Computed values

Within PBEsol+SOC, AuRhMn2Sb2 (P-4m2) is found to have a total magnetic moment per atom of 1.34 μB per atom.